CuLi$_{4}$O$_{6}$Te (space group C2, No. 5) by r2SCAN+U → mean Bader charge (Li) 0.90 e, mean Bader charge (Cu) 1.19 e, mean Bader charge (Te) 3.39 e, mean Bader charge (O) -1.37 e
AgAuS$_{4}$Y$_{2}$ (space group P$\bar{6}$m2, No. 187) by r2SCAN+rVV10 → mean Bader charge (Ag) 0.37 e, mean Bader charge (Y) 2.05 e, mean Bader charge (Au) 0.17 e, mean Bader charge (S) -1.16 e
CsI$_{3}$Yb (space group Pnma, No. 62) by r2SCAN+rVV10 → mean Bader charge (Cs) 0.83 e, mean Bader charge (Yb) 1.48 e, mean Bader charge (I) -0.77 e
BIr$_{3}$Mg (space group R$\bar{3}$m, No. 166) by DFT-r2SCAN → mean Bader charge (Mg) 1.63 e, mean Bader charge (Ir) -0.65 e, mean Bader charge (B) 0.33 e
C9H5Cl3N2O (space group P21/c) by r2SCAN+rVV10 → mean Bader charge (C) 0.30 e, mean Bader charge (H) 0.12 e, mean Bader charge (O) -0.78 e, mean Bader charge (N) -0.90 e, mean Bader charge (Cl) -0.23 e
BiNiO(AsO4) (space group P-1) by r2SCAN+U → mean Bader charge (Bi) 1.96 e, mean Bader charge (Ni) 1.40 e, mean Bader charge (As) 2.82 e, mean Bader charge (O) -1.23 e
I$_{6}$Na$_{2}$RbSc (space group R3, No. 146) by r2SCAN+rVV10 → mean Bader charge (Rb) 0.83 e, mean Bader charge (Na) 0.87 e, mean Bader charge (Sc) 1.83 e, mean Bader charge (I) -0.73 e
AlSnY$_{2}$ (space group P2$_{1}$/m, No. 11) by DFT-r2SCAN → mean Bader charge (Y) 1.52 e, mean Bader charge (Al) -0.89 e, mean Bader charge (Sn) -2.15 e
C7H6CuIN4 (space group C2) by r2SCAN+rVV10 → mean Bader charge (Cu) 0.58 e, mean Bader charge (C) 0.51 e, mean Bader charge (N) -1.08 e, mean Bader charge (H) 0.12 e, mean Bader charge (I) -0.56 e
K$_{2}$Li$_{2}$S$_{4}$Zr (space group C2/m, No. 12) by DFT-r2SCAN → mean Bader charge (K) 0.82 e, mean Bader charge (Li) 0.87 e, mean Bader charge (Zr) 2.23 e, mean Bader charge (S) -1.40 e
ReP4 (space group Pbca) by DFT-r2SCAN → mean Bader charge (Re) 0.52 e, mean Bader charge (P) -0.13 e
N$_{5}$ScTi$_{4}$ (space group Immm, No. 71) by DFT-r2SCAN → mean Bader charge (Sc) 1.80 e, mean Bader charge (Ti) 1.85 e, mean Bader charge (N) -1.84 e
Ag$_{2}$GeTe$_{4}$Tl$_{2}$ (space group Fmm2, No. 42) by r2SCAN+rVV10 → mean Bader charge (Tl) 0.48 e, mean Bader charge (Ag) 0.14 e, mean Bader charge (Ge) 0.45 e, mean Bader charge (Te) -0.42 e
STe$_{2}$Y$_{2}$ (space group Ibam, No. 72) by r2SCAN+rVV10 → mean Bader charge (Y) 1.92 e, mean Bader charge (Te) -1.26 e, mean Bader charge (S) -1.34 e
CsI$_{5}$ (space group Cmcm, No. 63) by r2SCAN+rVV10 → mean Bader charge (Cs) 0.83 e, mean Bader charge (I) -0.17 e
Sc4IrAu3 (space group P4/mmm) by DFT-r2SCAN → mean Bader charge (Sc) 1.66 e, mean Bader charge (Ir) -1.86 e, mean Bader charge (Au) -1.59 e